Calculated properties

ligand exchange [Ru(OH)4(H2O)2] + C6H8O7 → [Ru(C6H5O7)(OH)(H2O)2] + 3 H2O in water, ligand, in any protonation state: citrate; ωB97M-V/SMD//B3LYP-D4 with 12 explicit outer waters (remark: not checked against measurements, and ωB97M-V/SMD's mean absolute error on binding constants is 2.5 log units); log Keq at 25 °C 7.4; standard Gibbs free energy of reaction at 25 °C -42.5 kJ/mol
reaction HfNF* + H* → HfN* + HF* on Hf/N-terminated HfN(100); harmonic transition-state theory on r2SCAN+rVV10//rev-vdW-DF2 (remark: the same calculation in rev-vdW-DF2 missed its lab check on barriers; freeing the products takes more than this barrier; a lower minimum lies just before the saddle; only an estimate, as no saddle converged; a reactant or product has no intact minimum); log₁₀(k1/s⁻¹), forward step, per site with θ = 1 for each adsorbed reactant, T = 200 °C -19.1; log₁₀(k1/s⁻¹), forward step, per site with θ = 1 for each adsorbed reactant, T = 300 °C -13.4; log₁₀(k1/s⁻¹), forward step, per site with θ = 1 for each adsorbed reactant, T = 400 °C -9.4
Ta [Im-3m], vanadium (V, which isn't a vacancy) on Ta's site next to a vacancy of Ta, in the lowest form on its migration path; RPBE (remark: a rival form or path lies close; the same calculation in PBEsol missed its lab check); trace of the relaxation volume tensor -12.9 Å3
Ba,W-codoped polar orthorhombic HfO2 (Pca2₁) with 3.12% Ba and 3.12% W on the cation sites, stress-free, one quasi-random Hf30BaWO64 cell, single domain, axis 1 the long one and 3 along the polarization as counted from fluorite; r²SCAN (remark: not checked against measurements); piezoelectric charge constant d33 -2.2 pm/V; piezoelectric charge constant d31 -9.1 pm/V; piezoelectric charge constant d32 -0.8 pm/V; piezoelectric charge constant d15 -5.1 pm/V; piezoelectric charge constant d24 7.6 pm/V; effective piezoelectric coefficient d33,f of a clamped film along c -4.47 pm/V
oxidation of the Si-Si bond in the silicon cluster model SiH(SiH3)F-SiH3 by aqueous H2O2/NH3, 3 further explicit waters, etchant at 1 mol/L, its parts already together, multistep oxidation; B3LYP-D4/C-PCM (remark: this method missed its lab check); free-energy increase ΔG at 25 °C between the two states identified by ωB97M-V as setting the barrier 33.7 kJ/mol
bare Ge(100), with buckled dimers (p(2×2)), reaction H2 → H* + H* (dissociative adsorption), 1.28 nm² cell; rev-vdW-DF2//r2SCAN+rVV10 (remark: not checked against measurements); E_ads of the unreacted molecule (negative = bound) -0.05 eV; reaction energy ΔE, separated reactants → product -0.66 eV; energy of the product at the best site found, relative to the separated reactants -0.83 eV
polar orthorhombic (Pca21) HfO2 with Gd on 6.25% of the cation sites and compensating vacancies on 1.56% of the O sites, clamped to the polar phase's (001) plane at -2% biaxial strain, in its own lowest orientation, one quasi-random Hf30Gd2O63 cell; r²SCAN (remark: not checked against measurements); smallest pseudocubic lattice constant 4.948 Å; length of the middle pseudocubic axis 5.162 Å; longest edge of the pseudocubic cell 5.288 Å
reaction Ni(CH2CHCH2)Cp(g) → Ni(s) + CpH(g) + 1/3 CH3CHCH2(g) + C2H2(g); RPBE//rev-vdW-DF2 (remark: this method missed its lab check, putting depositions too far uphill); reaction energy from total electronic energies 1.42 eV; thermodynamic driving force as ΔG of reaction at 200 °C, each gas at 1 bar 0.29 eV; thermodynamic driving force as ΔG of reaction at 300 °C, each gas at 1 bar 0.07 eV; thermodynamic driving force as ΔG of reaction at 400 °C, each gas at 1 bar -0.14 eV
an O dangling bond (backed by one Ge) with added H near the interface of GeO2 on Ge(110), 1.6 Å into the amorphous GeO2 from interface 1; r²SCAN (remark: one site in one model; the defect moves or rebonds away from this site; its rebonding leaves an atom further out short of a bond; a lower structure may be missing; not checked against measurements); passivation reaction energy referenced to molecular H2 (EF at Ge mid-gap, negative = exothermic) -1.34 eV
4H-carborundum, B_{C}–Be_{Si} pair, 4H polytype, charge 0, spin 1/2, on the hexagonal site of Si and the quasi-cubic site of C, about Cs symmetry, nucleus: C with 4 Si at 1.87 to 1.90 Å, 3.12 Å from the atom with the most spin, mean of 2 alike; DD-PBE0 on HSE06 geometries (remark: this charge is never the stable one; probably depends on the cell's size); ¹³C Fermi contact term a 2.66 MHz; dipolar part of the ¹³C hyperfine interaction, (A∥ − A_iso)/2 4.32 MHz; Voronoi atomic spin population ρ 0.038 electrons
CHCHCH* dissociation into C2H2* and CH* on the Co/Si-terminated CoSi2(110) surface; rev-vdW-DF2 (remark: this method missed its lab check; the barrier may be too low, as DFT didn't follow the whole path; a much lower path may exist); activation barrier relative to the adsorbed reactant 2.21 eV
amorphous InGaO_x (In/Ga = 1/5), O atom (bonded to 3 Ga; 3.48 Å from the defect) at an O vacancy holding two H (charge 0; as two H on metals; the missing O was bonded to 3 Ga; nearest metals Ga at 1.9 Å, Ga at 2.0 Å, Ga at 2.1 Å, Ga at 3.7 Å and Ga at 3.9 Å); r²SCAN (remark: not checked against measurements; a learned potential made the glass; with the core hole its sign may differ); initial-state O 1s core-level binding energy shift relative to the O average in the defect-free film 0.11 eV; O 1s binding energy shift in the initial-state approximation, relative to the same atom without the defect 0.13 eV
the gas-phase silylation NbH3Cp2 + SiH4 → NbH2(SiH3)Cp2 + H2; ωB97X-D3(BJ); entropy of activation at 298 K with respect to the free reactants (singlet channel, 1 bar standard state) -137.4 J/(mol K); zero-point energy of the singlet transition state relative to the separated reactants 0.5 kJ/mol
ZrO2:La,V (3.12 and 3.12 cat%, respectively) in the monoclinic P21/c phase, stress-free, one quasi-random Zr30LaVO64 cell; DFT-LDA (remark: not checked against measurements); ΔE relative to the polar Pca2_1 phase -27.8 meV per formula unit
reaction MoCp2Cl2(g) + 5/4 H2O(g) → Mo(s) + 7/4 CpH(g) + 5/4 CO(g) + 2 HCl(g); ωB97M-V with measured sublimation enthalpies (remark: this method missed its lab check); enthalpy of reaction at 298 K 1.85 eV
C on O's site near the interface of amorphous Al2O3 on amorphous InGaZnO4, 1.2 Å into the amorphous InGaZnO4 from interface 1; r²SCAN (remark: one site in one model; one charge is only metastable; the glass itself may hold the carrier; includes a wider rearrangement of the stack; an unsure charge correction; its depth differs with its charge; the same calculation in HSE06 missed its lab check); (+6/+4) charge transition level above the VBM of amorphous InGaZnO4 1.59 eV
solid In2(C8H5F3NO)2(OtBu)4 (C8H5F3NO has SMILES [O-]C(=Cc1ccccn1)C(F)(F)F), molecular crystal, space group P21/c, 4 formula units per primitive cell, hypothetical packing copied from the Al analogue; rev-vdW-DF2 (remark: this method missed its lab check on differences between like compounds; this functional's sublimation energies depend on the pseudopotentials); sublimation energy at 0 K without ZPE 168.6 kJ/mol; sublimation enthalpy at 298 K, estimated as the static lattice energy magnitude minus 2RT 163.7 kJ/mol; cohesive energy of the crystal relative to unrelaxed molecules 180.2 kJ/mol; intramolecular energy change on going from the crystal conformation to the relaxed gas-phase conformation -11.6 kJ/mol
amorphous GaZnO_x (Ga/Zn = 1/5), Ga atom (bonded to 4 O; 3.29 Å from the defect) at an O vacancy holding two H (charge 0; as two H on metals; the missing O was bonded to 4 Zn; nearest metals Zn at 2.0 Å, Zn at 2.1 Å, Zn at 2.4 Å, Zn at 2.8 Å and Zn at 2.9 Å); HSE06 on r2SCAN geometries (remark: such values missed their lab check; a learned potential made the glass; includes a lasting rearrangement of the glass); nuclear quadrupole coupling constant C_Q of ⁷¹Ga -18.7 MHz
hydrolysis of the Si–N bond in the silicon nitride cluster model Si(OH)3-NHSiH3 by water in aqueous solution, 4 further explicit waters, in pure water, associative path; ωB97M-V/SMD//B3LYP-D4 (remark: this method missed its lab check; ωB97M-V's Si-N barriers are far below those from measured etch rates); Δ‡G at 25 °C (greatest increase from the reactants or any preceding local minimum) 87.9 kJ/mol; log10 of the per-bond transition state theory rate in s⁻¹ at 25 °C in pure H2O -2.6
bond-breaking step that turns adsorbed Al(C2H5)Cl2 into adsorbed Al(C2H5)Cl plus chlorine adatom on Al/Ru-terminated RuAl(110); harmonic transition-state theory on RPBE//rev-vdW-DF2 (remark: the saddle is mainly another motion than the bond's breaking); log10 k_fwd (s⁻¹) at 200 °C 11.0; log10 k_fwd (s⁻¹) at 300 °C 11.4; log10 k_fwd (s⁻¹) at 400 °C 11.7; log10 of the reverse reaction rate per site in s⁻¹ at unit coverages and 300 °C 12.6; log10 of the fraction of gas-phase collisions with the surface that lead to reaction at 300 °C 0.0
gas-phase reaction NiCl2 + (CH3)3CNH2 → Ni((CH3)3CNH)Cl + HCl; r2SCAN-D4//ωB97X-D3(BJ) (remark: the same calculation in ωB97M-V missed its lab check on transition metals' reaction enthalpies); H(products) − H(reactants) at 298 K 54.6 kJ/mol
intermetallic CuPd [No. 221], in tension along [111], other stresses relaxed; r²SCAN (remark: not checked against measurements; in r2SCAN an instability sets in before the peak); engineering tensile strain at peak stress 20 %
reaction Cu(CH3)* + H* → Cu* + CH4* on Al/Cu-terminated η2-CuAl(001) (axes b < c < a); harmonic transition-state theory on optB88-vdW//rev-vdW-DF2 (remark: the same calculation in rev-vdW-DF2 missed its lab check on barriers; a lower minimum lies just before the saddle); log₁₀(k1/s⁻¹), forward step, per site with θ = 1 for each adsorbed reactant, T = 200 °C 0.7; log₁₀(k1/s⁻¹), forward step, per site with θ = 1 for each adsorbed reactant, T = 300 °C 3.0; log₁₀(k1/s⁻¹), forward step, per site with θ = 1 for each adsorbed reactant, T = 400 °C 4.6
rutile tin(IV) oxide [No. 136], P_{O}, in the growth that favours it most, with chemical potentials relative to the elements of -1.71 eV for P and -2.81 eV for O; r2SCAN with HSE06 band edges (remark: an unsure finite-size correction; not checked against measurements); energy of formation for net charge +7 with the electron chemical potential at the VBM -7.65 eV; energy of formation for net charge +6 with the electron chemical potential at the VBM -6.40 eV; defect formation energy at mid-gap 1.05 eV